| Crystal | Symmetry | Case | Method | Remark | Theoretical band gap [eV] |
|---|---|---|---|---|---|
| Ti3Al7 | C2/m, #12 | (1 1 0) facet, 15.0 Å film | HSE06 | - | 0.0 |
| Cu2FeAlO4 | P-3m1, #164 | (10-10) facet, 7.3 Å film | r²SCAN+rVV10 | doubtful: the gap is so narrow that the bands may be crossed or inverted | 0.0 |
| Ca2LaRh | Cmcm, #63 | (1 1 0) facet, 11.2 Å film | r²SCAN+SOC | - | 0.0 |
| Li3In2 | R-3m | (10-11) surface, 7.8 Å film | r²SCAN | - | 0.0 |
| CuC4N2H4Cl2 | C2/m, #12 | nanosheet, 1 layer | PBEsol+DMFT | - | 1.9 |
| Pd8Au | I4/mmm, #139 | - | HSE06 | - | 0.0 |
| Bi4TeSe5 | Cm | - | optB86b-vdW | - | 0.2 |
| KNaZnO2 | C2/c | - | HSE12 | - | 3.9 |